Computed values

At the PET-OMAD-S (machine-learned potential) level, B19 MoRh in #51 (ε_[010] = +2.4%, uniaxial) (remark: without LO-TO splitting) shows a highest Γ-point phonon frequency of 214 cm-1.

According to PBEsol+U, Li5CuO4 in C2/m (remark: without LO-TO splitting) has a highest Γ-point phonon frequency of 654 cm-1.

At the r2SCAN meta-GGA level, Hf3ZrN3 in #160 (remark: without LO-TO splitting) shows a highest Γ-point phonon frequency of 554 cm-1.

According to r2SCAN meta-GGA, PtNi4 in #87 (ε_[110] = -4.5%, uniaxial) (remark: without LO-TO splitting) has a highest Γ-point phonon frequency of 277 cm-1.